DFT results

According to harmonic transition-state theory on r2SCAN+rVV10//rev-vdW-DF2, MoO(NH)(OH)Cl₂* → MoO(OH)Cl₂* + NH* on the Mo/N-terminated β-Mo₂N(001) surface (remark: the same calculation in rev-vdW-DF2 missed its lab check on barriers; a lower path, on which other bonds change too, may exist; a much lower path may exist) has a log10 of the forward rate constant in s⁻¹ at 200 °C of -3.1, a log10 of the forward rate constant in s⁻¹ at 300 °C of -0.1, a log10 of the forward rate constant in s⁻¹ at 400 °C of 2.0 and a lg(k_rev/s⁻¹) at 300 °C, site-normalised, unit coverages of -5.7. At the HSE level, Hf on Si's site in beta-Si3N4 (P63/m) (in its lowest form at each charge) (remark: not checked against measurements) shows a formation energy relative to the unstrained crystal at -1.5% hydrostatic volume strain, defect charge 0 of 296 meV, a formation energy relative to the unstrained crystal at +1.5% hydrostatic volume strain, defect charge 0 of -291 meV, an E_form(ε_biax = -2%) − E_form(ε_biax = 0), (001) plane, q = 0 of 468 meV, an E_form(ε_biax = +2%) − E_form(ε_biax = 0), (001) plane, q = 0 of -528 meV, a change in defect formation energy at -1% strain under uniaxial stress along [100] for charge state 0, most favorable orientation of 42 meV and a change in defect formation energy at +1% strain under uniaxial stress along [100] for charge state 0, most favorable orientation of -130 meV.